Computed values

| Formula | Symmetry | System | Method | Remark | Result |
|---|---|---|---|---|---|
| gas-phase dissociative electron attachment e⁻ + Mo(O)MeCl → MoMeCl⁻ + O | - | - | B2GP-PLYP-D3(BJ)//ωB97X-D3(BJ) | not checked against measurements | 0 K thermochemical threshold energy 5.40 eV |
| gas-phase reaction AlF(OH)⁻ → Al(OH) + F⁻ | - | - | ωB97M-V//ωB97X-D3(BJ) | not checked against measurements | E_diss at 0 K 2.83 eV |
| adsorbate-free Cu (111) facet | - | C atom (in C4H13AlN; bonded to 2 H, N and C) of reacted AlH3(NEtMe2) (split into C4H13AlN (on Cu) and H (on Cu)), coverage 1.14 × 10¹⁴ cm⁻² | r2SCAN on r2SCAN+rVV10 geometries | other products may be lower | ground-state partial charge on C from Bader analysis 0.29 e |
| isolated Cu⁰–Mo⁰ atom pair | - | zero of energy at infinitely separated atoms, lowest electronic state obtained | scalar-relativistic MP2 | not checked against measurements | two-body interaction energy at 0.3 Å separation 7829.2 eV; two-body interaction energy at 0.35 Å separation 5262.9 eV; two-body interaction energy at 0.4 Å separation 3653.7 eV; two-body interaction energy at 0.45 Å separation 2602.7 eV; two-body interaction energy at 0.5 Å separation 1911.0 eV; two-body interaction energy at 0.6 Å separation 1034.9 eV |
| the gas-phase reaction GeH3Cl → GeH2Cl + H | - | - | a collision-limit estimate on PBE0-D3(BJ) | not checked against measurements | log10 of the upper-bound first-order rate constant (s⁻¹) in the high-pressure limit at 200 °C -19.6; log10 of the upper-bound first-order rate constant (s⁻¹) in the high-pressure limit at 300 °C -13.1; log10 of the upper-bound first-order rate constant (s⁻¹) in the high-pressure limit at 400 °C -8.6 |
| EtCpH adsorbed on Ni/Si-terminated NiSi(010) (axes b < a < c) | - | EtCpH: 1-ethylcyclopentadiene | RPBE//rev-vdW-DF2 | the same calculation in rev-vdW-DF2 missed its lab check | adsorbate binding energy (negative = attractive) -0.87 eV; formation energy relative to CH4(g) and H2(g) 7.07 eV |
| near-interface H-decorated C_Si defect in the polar-face SiO2/4H-SiC stack | - | at a depth of 0.8 Å in 4H-SiC, measured from interface 1 between its Si face (0001) and SiO2 | DFT-r2SCAN | one site in one model; not checked against measurements | binding energy (positive if bound) relative to interstitial H 7.0 Å into the 4H-SiC (Fermi level at the CBM of 4H-SiC) 2.61 eV |
| Sc3Cu4Si4 | Immm | r2SCAN structure, axes a < b < c | PBEsol + Boltzmann transport with a constant mean free path | not checked against measurements | transverse orbital magnetoresistance Δρ/ρ at Bλ = 100 T nm (averaged over three axes) 1.1 %; transverse orbital magnetoresistance Δρ/ρ at Bλ = 1000 T nm (averaged over three axes) 31 %; longitudinal orbital magnetoresistance Δρ/ρ at Bℓ = 100 T nm, averaged over three axes 0.37 %; longitudinal orbital magnetoresistance Δρ/ρ at Bℓ = 1000 T nm, averaged over three axes 5.9 % |